Computed values

Calculations on Ga4La3Ra (Pmmn, #59) with r2SCAN+rVV10 yield a crystallographic density D_x of 6.31 g/cm3, a cohesive energy (E_coh) of 3.90 eV atom⁻¹ and an electronic density of states at the Fermi level N(E_F) of 0.777 per eV per atom.

With DFT-r2SCAN, we obtain for TlZr5C4Sb (R3m, #160) a crystallographic density D_x of 7.68 g/cm3, an E_compound − E_competing phases of 52 meV atom⁻¹, a cohesive energy (E_coh) of 6.60 eV atom⁻¹ and an electronic density of states at the Fermi level N(E_F) of 0.24 per eV per atom.

Calculations on MnCu7Bi24O48 (C2, #5) with r2SCAN+U yield a crystallographic density D_x of 8.52 g/cm3 and an E_compound − E_competing phases of 83 meV atom⁻¹.

With DFT-r2SCAN, we obtain for In6CdHgGe6Sb2O28 (P1, #1) a crystallographic density D_x of 7.28 g/cm3, an E_compound − E_competing phases of 11 meV atom⁻¹ and a cohesive energy (E_coh) of 4.53 eV atom⁻¹.

Calculations on RuMg15S16 (Im-3m, #229) with r2SCAN+rVV10 yield a crystallographic density D_x of 2.95 g/cm3, an E_compound − E_competing phases of 45 meV atom⁻¹ and a cohesive energy (E_coh) of 4.18 eV atom⁻¹.

With DFT-PBEsol, we obtain for Ti2ScO4 (Cmmm, #65) a crystallographic density D_x of 4.67 g/cm3, an E_compound − E_competing phases of 197 meV atom⁻¹ and an electronic density of states at the Fermi level N(E_F) of 0.46 per eV per atom.

Calculations on TiAg2Te3 (C2/m, #12) with r2SCAN+rVV10 yield a crystallographic density D_x of 7.19 g/cm3, an E_compound − E_competing phases of 134 meV atom⁻¹, a cohesive energy (E_coh) of 3.45 eV atom⁻¹ and an electronic density of states at the Fermi level N(E_F) of 0.04 per eV per atom.

Calculations on Ta2Hg2O7 (C2/c, #15) with DFT-r2SCAN yield a crystallographic density D_x of 10.12 g/cm3 and a cohesive energy (E_coh) of 5.46 eV atom⁻¹.

With DFT-PBEsol, we obtain for Au3Pt13Zr4 (P-3m1, #164) a crystallographic density D_x of 18.03 g/cm3 and an electronic density of states at the Fermi level N(E_F) of 0.13 per eV per atom.

With DFT-r2SCAN, we obtain for Al3GaFe4 (Cmmm, #65) a crystallographic density D_x of 6.00 g/cm3, an E_compound − E_competing phases of 53 meV atom⁻¹, a cohesive energy (E_coh) of 4.20 eV atom⁻¹ and an electronic density of states at the Fermi level N(E_F) of 0.40 per eV per atom.

With r2SCAN+rVV10, we obtain for BaLa27As26 (Pm-3m) a crystallographic density D_x of 6.87 g/cm3, an E_compound − E_competing phases of 334 meV atom⁻¹, a cohesive energy (E_coh) of 5.06 eV atom⁻¹ and an electronic density of states at the Fermi level N(E_F) of 0.43 per eV per atom.

With r2SCAN+rVV10, we obtain for PtAg2S3 (C2/m, #12) a crystallographic density D_x of 7.11 g/cm3, an E_compound − E_competing phases of 74 meV atom⁻¹ and a cohesive energy (E_coh) of 3.82 eV atom⁻¹.

Calculations on HfAl2BaO6 (P-1, #2) with DFT-r2SCAN yield a crystallographic density D_x of 5.52 g/cm3 and a cohesive energy (E_coh) of 6.71 eV atom⁻¹.

Calculations on NH4Mo3S6·NH3 (P1, #1) with r2SCAN+rVV10 yield a crystallographic density D_x of 3.58 g/cm3, an E_compound − E_competing phases of 21 meV atom⁻¹ and a cohesive energy (E_coh) of 4.10 eV atom⁻¹.

With DFT-r2SCAN, we obtain for Ti3N4H (Cm, #8) a crystallographic density D_x of 4.46 g/cm3, a cohesive energy (E_coh) of 5.92 eV atom⁻¹ and an electronic density of states at the Fermi level N(E_F) of 0.185 per eV per atom.

Calculations on B2AsP (P3m1) with r2SCAN+rVV10 yield a crystallographic density D_x of 4.20 g/cm3, an E_compound − E_competing phases of 39 meV atom⁻¹ and a cohesive energy (E_coh) of 5.08 eV atom⁻¹.

Calculations on Sn3CuNi16GePTeSe (Imm2, #44) with DFT-r2SCAN yield a crystallographic density D_x of 8.71 g/cm3, an E_compound − E_competing phases of 42 meV atom⁻¹, a cohesive energy (E_coh) of 4.38 eV atom⁻¹ and an electronic density of states at the Fermi level N(E_F) of 0.48 per eV per atom.

Calculations on Zr3WOs3 (R-3) with DFT-r2SCAN yield a crystallographic density D_x of 14.13 g/cm3, an E_compound − E_competing phases of 118 meV atom⁻¹, a cohesive energy (E_coh) of 7.48 eV atom⁻¹ and an electronic density of states at the Fermi level N(E_F) of 0.21 per eV per atom.

Calculations on Zn2(CO3)(OH)2 (P21/c) with DFT-r2SCAN yield a crystallographic density D_x of 4.18 g/cm3, an E_compound − E_competing phases of 0 meV atom⁻¹ and a cohesive energy (E_coh) of 4.38 eV atom⁻¹.

Calculations on NiCa2Si3 (Fddd, #70) with DFT-PBEsol yield a crystallographic density D_x of 3.19 g/cm3, an E_compound − E_competing phases of 35 meV atom⁻¹ and an electronic density of states at the Fermi level N(E_F) of 0.44 per eV per atom.

With DFT-r2SCAN, we obtain for Li2SiTe2Se (Cmc21) a crystallographic density D_x of 3.77 g/cm3, an E_compound − E_competing phases of 52 meV atom⁻¹ and a cohesive energy (E_coh) of 3.21 eV atom⁻¹.

Calculations on YSc2Ga4 (I4/mmm) with DFT-r2SCAN yield a crystallographic density D_x of 5.45 g/cm3, an E_compound − E_competing phases of 54 meV atom⁻¹, a cohesive energy (E_coh) of 4.03 eV atom⁻¹ and an electronic density of states at the Fermi level N(E_F) of 0.65 per eV per atom.

Calculations on LaBiO4 (C2/c) with DFT-r2SCAN yield a crystallographic density D_x of 7.67 g/cm3, an E_compound − E_competing phases of 18 meV atom⁻¹ and a cohesive energy (E_coh) of 5.09 eV atom⁻¹.

With DFT-r2SCAN, we obtain for AuFe7 (P4/mmm, #123) a crystallographic density D_x of 9.68 g/cm3, an E_compound − E_competing phases of 31 meV atom⁻¹, a cohesive energy (E_coh) of 4.48 eV atom⁻¹ and an electronic density of states at the Fermi level N(E_F) of 0.63 per eV per atom.

With DFT-r2SCAN, we obtain for Ti2P3 (P6_3/mmc, #194) (ISPIN = 1) a crystallographic density D_x of 4.08 g/cm3, a cohesive energy (E_coh) of 4.66 eV atom⁻¹ and an electronic density of states at the Fermi level N(E_F) of 0.674 per eV per atom.

Calculations on Zr12Li3O8N8 (P2/m, #10) with DFT-r2SCAN yield a crystallographic density D_x of 6.12 g/cm3, an E_compound − E_competing phases of 89 meV atom⁻¹, a cohesive energy (E_coh) of 6.75 eV atom⁻¹ and an electronic density of states at the Fermi level N(E_F) of 0.27 per eV per atom.

Calculations on In2Sc3Cu5O10 (P-1, #2) with DFT-r2SCAN yield a crystallographic density D_x of 5.32 g/cm3, an E_compound − E_competing phases of 36 meV atom⁻¹ and a cohesive energy (E_coh) of 5.29 eV atom⁻¹.

With DFT-r2SCAN, we obtain for Sn5PbPd3 (P4/nmm, #129) a crystallographic density D_x of 8.86 g/cm3, an E_compound − E_competing phases of 22 meV atom⁻¹ and an electronic density of states at the Fermi level N(E_F) of 0.45 per eV per atom.

With DFT-r2SCAN, we obtain for Sc2W3O12 (P213) a crystallographic density D_x of 4.18 g/cm3, an E_compound − E_competing phases of 6 meV atom⁻¹ and a cohesive energy (E_coh) of 6.67 eV atom⁻¹. Experiment gives Sc2W3O12 (Pbcn) a density of 4.49 g/cm³.

With r2SCAN+D4, we obtain for SiS2 (P-31c) a crystallographic density D_x of 2.67 g/cm3 and an E_compound − E_competing phases of 112 meV atom⁻¹. As measured, SiS2 (orthorhombic, Ibam) has a density of 2.02 g/cm³.

With DFT-r2SCAN, we obtain for KTi2Mo7S18 (P-6m2) a crystallographic density D_x of 3.34 g/cm3, an E_compound − E_competing phases of 79 meV atom⁻¹, a cohesive energy (E_coh) of 4.74 eV atom⁻¹ and an electronic density of states at the Fermi level N(E_F) of 0.37 per eV per atom.

With DFT-r2SCAN, we obtain for W3Ta5In4K4O24 (R3m, #160) a crystallographic density D_x of 6.94 g/cm3, a cohesive energy (E_coh) of 6.04 eV atom⁻¹ and an electronic density of states at the Fermi level N(E_F) of 0.148 per eV per atom.